Ni3Co3PtMn (Amm2), cell parameters taken from MnFeCo3Ni3
functional: DFT (PBEsol)
mean distance to the nearest neighbour: 2.425 Å
mean distance from the Pt site to its 12 nearest neighbours: 2.479 Å

Cu5Ru2Ni (Pmmm)
functional: DFT (PBEsol)
formation energy: 0.21 eV/atom

NbIn2Br6 (C2/m)
functional: DFT (r2SCAN)
mean distance from the In site to its 5 nearest neighbours: 3.329 Å

Lu2OS2 (P21/c), at a pressure of 5 GPa
functional: hybrid DFT (HSE06)
calculated smallest direct gap: 3.788 eV